Relaxed structures from a DFT study of La on Hf's site in a stack of amorphous HfO2 and amorphous SiO2 between TiN(001) electrodes with 1.7 more O per nm²

They can include metastable forms and reference structures, such as a clean host or a free molecule. Learned potentials proposed many of the starting structures, and made any amorphous part.

A periodic cell (Hf34LaN65O122Si24Ti65), relaxed in r2SCAN:
311
Lattice="10.79 0 0 0 10.79 0 -0.2897 2.055 31.5144" pbc="T T T"
N 6.384 0.285 0.049
N 5.535 4.409 0.02
N 0.565 7.715 0.008
N 8.862 9.402 0.037
N 2.245 10.215 0.035
N 3.931 1.936 0.051
N 8.056 2.732 0.106
Ti 3.486 4.006 0.14
N 9.7 5.269 0.074
Ti 1.003 5.686 0.135
Ti 5.117 6.483 0.14
N 7.186 6.872 0.071
Ti 2.647 8.134 0.139
N 4.685 8.543 0.058
Ti 4.311 10.621 0.073
Ti 5.962 2.322 0.164
Ti 6.415 0.255 2.145
N 8.475 0.678 2.1
Ti 10.548 1.089 2.074
N 1.812 1.506 2.081
Ti 3.86 1.897 2.132
N 5.978 2.331 2.127
Ti 8.111 2.741 2.121
N 10.128 3.167 2.085
Ti 1.372 3.53 2.127
N 3.476 3.994 2.118
N 7.631 4.817 2.104
Ti 9.668 5.24 2.119
N 0.977 5.657 2.105
Ti 3.054 6.07 2.124
N 5.143 6.49 2.119
Ti 7.247 6.913 2.124
N 9.285 7.323 2.092
Ti 0.518 7.762 2.134
N 2.634 8.155 2.113
Ti 4.743 8.58 2.149
N 6.81 8.977 2.09
Ti 8.875 9.403 2.111
N 0.152 9.818 2.072
Ti 2.206 10.264 2.113
N 4.312 10.637 2.117
Ti 5.595 4.417 2.158
N 10.538 1.096 4.232
N 3.885 1.92 4.25
Ti 5.975 2.324 4.22
N 8.05 2.747 4.243
N 1.396 3.578 4.226
Ti 3.468 3.997 4.221
N 5.558 4.409 4.238
N 9.7 5.241 4.228
Ti 0.992 5.667 4.204
N 3.061 6.075 4.243
Ti 5.131 6.489 4.222
N 7.222 6.899 4.242
N 0.57 7.742 4.224
Ti 2.643 8.15 4.23
N 4.735 8.563 4.241
Ti 6.819 8.985 4.222
N 8.878 9.393 4.221
Ti 0.156 9.817 4.248
Ti 4.31 10.641 4.244
N 6.395 11.045 4.243
Ti 8.465 0.681 4.293
Ti 1.82 1.504 4.289
Ti 10.115 3.159 4.275
Ti 7.638 4.817 4.269
Ti 9.29 7.315 4.27
N 2.23 10.231 4.251
N 5.968 2.327 6.343
Ti 1.371 3.589 6.334
N 3.467 4.003 6.323
Ti 5.56 4.418 6.314
Ti 9.695 5.244 6.322
N 0.984 5.667 6.345
N 5.148 6.487 6.328
Ti 0.571 7.743 6.318
N 2.66 8.154 6.339
Ti 4.759 8.557 6.328
Ti 8.883 9.381 6.331
Ti 6.397 11.022 6.34
N 8.464 0.672 6.376
Ti 10.541 1.082 6.37
N 1.81 1.511 6.376
Ti 3.884 1.935 6.397
Ti 8.035 2.753 6.373
N 10.106 3.163 6.39
N 7.628 4.82 6.371
Ti 3.081 6.078 6.381
Ti 7.21 6.897 6.376
N 9.294 7.312 6.382
N 6.819 8.972 6.395
N 0.162 9.81 6.375
Ti 2.233 10.223 6.392
N 4.315 10.634 6.365
Ti 8.431 0.636 8.444
Ti 1.765 1.562 8.433
Ti 5.953 2.343 8.425
Ti 10.114 3.218 8.449
N 1.362 3.621 8.43
Ti 3.45 4.031 8.373
N 5.534 4.41 8.361
N 9.707 5.23 8.409
Ti 0.936 5.689 8.44
Ti 5.177 6.498 8.399
N 0.582 7.74 8.426
Ti 2.667 8.151 8.414
N 4.782 8.574 8.395
N 8.896 9.377 8.413
Ti 4.377 10.57 8.375
N 10.539 1.094 8.547
N 3.872 1.92 8.516
Ti 7.621 4.766 8.463
N 3.079 6.08 8.527
Ti 9.338 7.298 8.479
Ti 0.138 9.749 8.46
N 6.38 11.029 8.461
N 8.031 2.733 8.59
N 7.231 6.885 8.553
Ti 6.848 9.024 8.598
N 2.275 10.223 8.662
O 5.869 2.453 10.438
O 2.931 8.077 10.403
O 3.151 4.032 10.525
O 7.584 4.735 10.491
O 1.018 5.812 10.536
O 5.203 6.437 10.508
O 9.225 7.084 10.533
O 0.223 9.891 10.454
O 8.497 11.461 10.471
O 1.687 1.916 10.57
O 7.123 8.87 10.613
Hf 3.872 2.088 10.685
O 10.095 3.046 10.674
Hf 3.27 6.12 10.723
Hf 7.19 6.747 10.793
Hf 7.79 2.722 10.987
Hf 10.599 0.999 11.061
Hf 2.169 9.784 11.067
O 3.945 10.851 11.218
Hf 1.047 3.964 11.416
Hf 10.508 7.069 12.025
Hf 7.882 10.142 12.076
O 1.419 8.196 12.343
O 6.811 1.149 12.504
O 1.301 11.11 12.466
O 10.524 5.056 12.648
O 2.585 5.499 12.577
O 9.414 1.1 12.662
O 4.015 2.255 12.667
O 9.377 8.8 12.704
O 7.99 3.473 12.879
O 7.127 6.633 12.875
O 6.061 9.51 12.979
O 5.1 4.636 13.264
Hf 4.902 11.262 13.29
O 1.432 3.128 13.421
O 4.152 7.549 13.787
Hf 6.898 4.779 13.938
Hf 2.241 7.198 13.89
Hf 3.407 3.973 13.993
Hf 8.108 1.727 14.137
O 10.629 7.094 14.145
Hf 6.037 7.881 14.153
Hf 1.816 1.043 14.285
O 3.301 10.346 14.275
O 8.21 10.376 14.303
Hf -0.115 4.534 14.649
Hf 9.834 8.96 14.734
O 3.556 2.064 14.932
O 0.229 10.67 14.95
O 9.828 2.746 14.98
O 1.854 5.479 14.96
O 5.921 11.539 15.014
O 6.673 3.148 15.197
O 8.711 5.21 15.29
O 6.281 6.165 15.443
O 7.957 8.19 15.415
O 1.732 8.385 15.481
O 5.452 9.018 15.807
O 4.149 4.228 15.891
O 8.332 1.23 16.148
O 1.355 1.917 16.224
Hf 7.15 10.261 16.238
Hf 3.514 9.251 16.263
Hf 4.957 2.193 16.355
O 3.446 7.012 16.546
Hf 10.342 11.804 16.571
O 0.243 4.925 16.694
Hf 8.371 6.632 16.674
Hf 1.382 6.681 16.82
O 10.198 7.577 16.792
O 9.282 9.938 16.852
O 3.413 11.094 16.933
Hf 4.963 5.723 16.952
La 8.063 3.295 17.17
O 6.255 11.712 17.519
O 5.918 4.006 17.751
O 6.713 6.758 17.867
O 10.096 2.543 17.954
Hf 2.185 1.549 18.088
O 0.626 10.902 18.096
O 4.035 2.488 18.215
O 1.416 8.371 18.183
O 6.935 9.4 18.16
O 8.942 5.21 18.288
Hf 10.243 9.056 18.409
O 4.048 9.022 18.49
Hf 0.137 4.233 18.642
O 1.555 5.819 18.692
O 4.407 6.296 18.823
Hf 5.69 7.994 19.118
O 1.672 3.16 19.182
O 7.399 2.244 19.35
O 9.061 7.691 19.317
Hf 7.017 11.056 19.371
Hf 5.603 3.134 19.501
Hf 2.401 9.163 19.715
O 8.981 10.469 19.916
O 2.667 11.271 19.944
Hf 8.445 6.016 20.149
O 5.253 11.958 20.147
Hf 2.891 5.774 20.176
O 0.401 9.32 20.393
O 6.973 4.466 20.539
O 10.164 4.803 20.599
O 6.279 9.452 20.626
O 4.53 4.579 20.745
O 6.205 6.828 20.739
O 3.003 7.639 20.743
Si 3.876 11.659 20.945
Si 9.974 10.092 21.169
Si 5.866 5.361 21.342
O 1.708 5.187 21.665
O 4.125 10.258 21.731
O 3.732 2.151 21.928
O 10.583 11.359 21.94
Si 0.276 4.573 22.007
O 8.366 6.234 22.092
Si 5.688 9.848 22.077
O 0.395 3.001 22.337
O 9.257 9.138 22.276
O 6.529 11.17 22.527
O 5.755 5.246 22.934
Si 0.446 1.564 23.023
O 10.344 5.203 23.314
O 5.665 8.77 23.267
O 1.98 11.909 23.358
Si 3.363 1.924 23.526
O 6.575 2.834 23.523
Si 8.907 5.916 23.561
O 0.629 8.509 23.598
Si 9.798 8.691 23.752
Si 6.229 12.081 23.856
O 3.188 9.21 24.049
Si 6.415 4.346 24.12
O 4.627 11.902 24.148
O 9.114 7.341 24.295
O 7.871 4.987 24.413
O 3.186 3.229 24.455
Si 4.619 8.586 24.489
O 10.499 12.225 24.454
Si 1.746 8.897 24.711
O 4.34 7.026 24.816
O 9.529 9.84 24.85
O 7.09 11.501 25.053
O 5.409 4.273 25.394
O 1.237 10.218 25.474
Si -0.223 10.932 25.452
O 1.941 7.66 25.747
Si 3.854 3.938 25.773
O 5.133 9.221 25.889
O 2.974 5.252 26.091
Si 3.283 6.809 26.052
Si 7.161 11.59 26.673
O 10.248 11.361 26.945
O 7.88 2.212 26.972
O 3.757 3.128 27.155
O 7.862 10.212 27.154
O 5.63 11.745 27.197
O 3.979 7.401 27.404
Si 4.909 8.741 27.447
O 8.214 4.812 27.594
O 8.664 7.503 27.611
O 1.706 12.437 27.649
O 10.191 3.021 27.836
Si 8.59 3.271 27.978
Si 0.123 12.37 28.026
Si 7.899 8.886 28.109
O 6.31 8.474 28.167
O 4.165 9.911 28.31
Si 2.833 2.557 28.369
Si 8.534 6.127 28.523
Si 5.005 11.292 28.619
O 3.937 12.412 29.219
O 2.089 3.527 29.402
O 9.801 5.649 29.44
O 8.098 2.917 29.474
O 8.667 9.289 29.47
O -0.088 11.804 29.5
O 7.34 6.497 29.56
O 6.245 11.068 29.587
Ti 8.151 2.766 31.287
Ti 1.611 3.576 31.263
Ti 9.892 5.268 31.259
Ti 8.955 9.348 31.275
Ti -0.133 11.841 31.337
Ti 7.29 6.842 31.365
Ti 6.507 11.059 31.442
N 10.274 3.184 31.508
N 1.133 5.637 31.5
N 2.77 8.128 31.49

A periodic cell (Hf34LaN65O122Si24Ti65), relaxed in HSE06:
311
Lattice="10.79 0 0 0 10.79 0 -0.2897 2.055 31.5144" pbc="T T T"
N 10.556 1.129 0.039
N 1.423 3.568 0.035
N 6.37 0.282 0.072
N 3.913 1.933 0.071
N 8.05 2.749 0.143
N 5.531 4.419 0.057
N 9.691 5.279 0.123
N 7.184 6.85 0.134
N 0.557 7.719 0.055
N 4.662 8.544 0.104
N 8.861 9.405 0.066
N 2.249 10.232 0.096
Ti 4.315 10.611 0.118
Ti 5.947 2.294 0.214
Ti 3.466 4.029 0.181
Ti 1.031 5.696 0.184
Ti 5.059 6.491 0.185
Ti 2.631 8.114 0.183
N 8.462 0.683 2.125
Ti 10.559 1.075 2.114
N 1.804 1.511 2.108
Ti 3.848 1.901 2.145
Ti 8.113 2.741 2.133
N 10.121 3.171 2.093
N 3.47 3.991 2.143
N 7.626 4.807 2.122
N 0.966 5.656 2.131
Ti 3.056 6.06 2.11
N 5.137 6.491 2.145
Ti 7.236 6.899 2.129
N 9.282 7.329 2.109
N 2.622 8.158 2.133
N 6.8 8.982 2.094
N 0.14 9.817 2.078
Ti 2.199 10.294 2.145
N 4.312 10.636 2.138
Ti 6.402 0.281 2.17
N 5.971 2.336 2.154
Ti 1.355 3.499 2.171
Ti 5.616 4.422 2.199
Ti 9.625 5.253 2.155
Ti 0.506 7.789 2.184
Ti 4.758 8.575 2.19
Ti 8.848 9.391 2.16
N 10.528 1.102 4.241
Ti 5.958 2.285 4.194
N 8.042 2.756 4.242
N 1.396 3.577 4.224
Ti 3.458 4.023 4.225
N 5.54 4.411 4.245
N 9.694 5.232 4.223
Ti 1.024 5.688 4.207
Ti 5.083 6.509 4.218
N 7.215 6.897 4.243
N 0.552 7.743 4.22
N 4.722 8.565 4.245
Ti 6.834 9.018 4.211
N 8.876 9.395 4.227
Ti 0.119 9.804 4.239
N 6.39 11.036 4.249
Ti 8.408 0.707 4.336
Ti 1.846 1.506 4.32
N 3.873 1.923 4.263
Ti 10.113 3.177 4.287
Ti 7.606 4.784 4.298
N 3.061 6.079 4.257
Ti 9.312 7.284 4.304
Ti 2.605 8.122 4.255
N 2.222 10.234 4.253
Ti 4.348 10.642 4.267
N 5.962 2.324 6.34
Ti 1.344 3.554 6.301
N 3.461 4.006 6.31
Ti 5.582 4.44 6.284
Ti 9.652 5.257 6.283
N 0.977 5.67 6.34
N 5.137 6.486 6.307
Ti 0.578 7.769 6.271
N 2.657 8.155 6.333
Ti 4.767 8.539 6.296
Ti 8.858 9.358 6.299
Ti 6.377 11.024 6.327
N 8.459 0.666 6.365
Ti 10.567 1.067 6.354
N 1.805 1.522 6.368
Ti 3.847 1.954 6.41
Ti 8.039 2.76 6.376
N 10.092 3.164 6.393
N 7.623 4.822 6.375
Ti 3.126 6.063 6.407
Ti 7.163 6.884 6.385
N 9.283 7.309 6.386
N 6.813 8.979 6.395
N 0.149 9.805 6.387
Ti 2.221 10.264 6.362
N 4.303 10.633 6.356
Ti 3.452 4.042 8.347
N 5.522 4.414 8.337
Ti 4.41 10.566 8.334
Ti 8.383 0.671 8.4
Ti 1.78 1.558 8.395
Ti 5.933 2.314 8.411
Ti 10.126 3.26 8.415
N 1.361 3.618 8.401
Ti 7.596 4.722 8.429
N 9.698 5.222 8.388
Ti 0.945 5.695 8.404
Ti 5.151 6.523 8.373
Ti 9.363 7.258 8.439
N 0.574 7.752 8.403
Ti 2.619 8.15 8.374
N 4.782 8.577 8.361
N 8.896 9.377 8.383
Ti 0.07 9.733 8.447
N 10.546 1.091 8.517
N 3.867 1.919 8.506
N 3.068 6.091 8.506
N 7.226 6.888 8.524
N 6.375 11.031 8.453
N 8.028 2.737 8.58
Ti 6.863 9.054 8.605
N 2.275 10.228 8.62
O 2.917 8.088 10.348
O 5.863 2.446 10.409
O 0.222 9.893 10.404
O 8.493 11.466 10.431
O 1.682 1.923 10.538
O 3.144 4.04 10.505
O 7.572 4.732 10.452
O 1.014 5.809 10.5
O 5.196 6.456 10.483
O 9.224 7.082 10.495
O 10.102 3.055 10.638
O 7.125 8.878 10.559
Hf 3.857 2.095 10.663
Hf 3.263 6.13 10.678
Hf 7.184 6.733 10.745
Hf 10.595 1.008 11.001
Hf 7.782 2.72 10.953
Hf 2.172 9.795 11.022
O 3.941 10.853 11.187
Hf 1.049 3.971 11.394
Hf 10.508 7.08 11.991
Hf 7.889 10.153 12.047
O 1.426 8.197 12.296
O 1.294 11.114 12.423
O 6.815 1.146 12.479
O 9.404 1.088 12.61
O 10.541 5.074 12.63
O 2.606 5.523 12.552
O 4.006 2.233 12.651
O 9.368 8.798 12.669
O 7.985 3.47 12.847
O 7.116 6.627 12.842
O 6.072 9.503 12.94
O 5.111 4.621 13.249
Hf 4.917 11.252 13.256
O 1.444 3.143 13.39
O 4.147 7.586 13.83
Hf 6.905 4.779 13.92
Hf 2.234 7.206 13.858
Hf 3.412 3.98 13.976
Hf 8.128 1.733 14.103
O 10.653 7.128 14.106
Hf 6.053 7.881 14.133
Hf 1.821 1.047 14.247
O 3.305 10.365 14.249
O 8.209 10.378 14.274
Hf -0.109 4.54 14.633
Hf 9.822 8.969 14.699
O 3.542 2.089 14.925
O 9.849 2.747 14.934
O 1.861 5.492 14.938
O 0.228 10.667 14.918
O 5.917 11.545 14.991
O 6.698 3.148 15.179
O 8.727 5.213 15.272
O 6.295 6.166 15.421
O 7.968 8.187 15.391
O 1.76 8.377 15.474
O 5.483 9.027 15.783
O 4.174 4.238 15.867
O 8.353 1.233 16.105
O 1.366 1.884 16.205
Hf 3.542 9.241 16.221
Hf 7.156 10.279 16.226
Hf 4.965 2.202 16.326
O 3.461 7.016 16.562
Hf 10.355 11.793 16.552
O 0.259 4.931 16.674
Hf 8.383 6.632 16.662
Hf 1.4 6.687 16.811
O 10.203 7.58 16.773
O 9.278 9.941 16.846
Hf 4.979 5.729 16.94
O 3.442 11.076 16.912
La 8.061 3.275 17.156
O 6.288 11.736 17.499
O 5.932 4.011 17.733
O 6.714 6.777 17.843
O 10.09 2.538 17.915
Hf 2.212 1.52 18.062
O 0.639 10.887 18.076
O 4.051 2.483 18.191
O 1.397 8.345 18.194
O 6.922 9.422 18.159
O 8.942 5.195 18.266
Hf 10.239 9.05 18.402
O 4.045 9.009 18.484
Hf 0.149 4.217 18.611
O 1.581 5.788 18.674
O 4.426 6.289 18.822
O 1.661 3.12 19.139
Hf 5.694 7.995 19.114
O 7.396 2.249 19.34
O 9.06 7.674 19.293
Hf 7.019 11.063 19.371
Hf 5.605 3.14 19.481
Hf 2.399 9.159 19.698
O 8.977 10.471 19.932
O 2.692 11.262 19.936
Hf 8.46 5.997 20.134
Hf 2.903 5.778 20.168
O 5.261 11.972 20.159
O 0.397 9.329 20.38
O 6.978 4.468 20.52
O 10.175 4.791 20.579
O 6.273 9.463 20.634
O 4.542 4.58 20.74
O 6.213 6.825 20.733
O 2.992 7.64 20.732
Si 3.885 11.66 20.952
Si 9.983 10.099 21.173
Si 5.88 5.359 21.336
O 1.713 5.16 21.64
O 4.133 10.268 21.747
O 3.727 2.145 21.938
O -0.19 11.36 21.944
Si 0.277 4.566 21.993
O 8.366 6.216 22.076
Si 5.69 9.852 22.09
O 9.285 9.146 22.29
O 0.371 3 22.353
O 6.537 11.16 22.564
O 5.768 5.224 22.925
Si 0.444 1.564 23.037
O 10.352 5.218 23.29
O 5.656 8.768 23.274
O 1.978 11.93 23.38
Si 3.368 1.928 23.538
Si 8.91 5.915 23.545
O 6.592 2.823 23.551
O 0.637 8.495 23.629
Si 9.81 8.689 23.766
Si 6.236 12.075 23.888
Si 6.425 4.34 24.123
O 3.188 9.203 24.072
O 4.631 11.91 24.16
O 9.109 7.339 24.28
O 7.88 4.986 24.404
O 3.199 3.229 24.472
Si 4.62 8.582 24.502
O 10.497 12.206 24.465
Si 1.751 8.888 24.738
O 4.342 7.024 24.828
O 9.543 9.827 24.875
O 7.086 11.507 25.098
O 5.416 4.274 25.396
O 1.244 10.211 25.495
Si -0.213 10.924 25.474
Si 3.866 3.936 25.789
O 1.953 7.657 25.776
O 5.137 9.212 25.901
O 2.989 5.25 26.108
Si 3.296 6.806 26.069
Si 7.172 11.588 26.718
O 7.885 2.209 27.026
O 10.269 11.361 26.967
O 3.757 3.129 27.174
O 7.881 10.216 27.204
O 5.646 11.734 27.248
O 3.997 7.393 27.417
Si 4.922 8.734 27.458
O 8.235 4.812 27.651
O 8.687 7.502 27.672
O 1.709 12.437 27.685
O 10.192 3.006 27.887
Si 8.595 3.267 28.031
Si 0.13 12.36 28.066
O 6.325 8.467 28.17
Si 7.909 8.883 28.151
O 4.177 9.896 28.327
Si 2.841 2.553 28.392
Si 8.549 6.127 28.58
Si 5.006 11.275 28.657
O 3.937 12.401 29.24
O 2.099 3.516 29.434
O 8.097 2.923 29.525
O 9.8 5.653 29.514
O 8.655 9.28 29.527
O -0.073 11.799 29.545
O 7.342 6.502 29.601
O 6.224 11.047 29.646
Ti 8.139 2.77 31.328
Ti 1.651 3.582 31.284
Ti 9.894 5.266 31.323
Ti 8.973 9.327 31.315
Ti 7.258 6.824 31.388
Ti -0.18 11.847 31.375
N 2.765 8.132 31.47
Ti 6.521 11.106 31.485
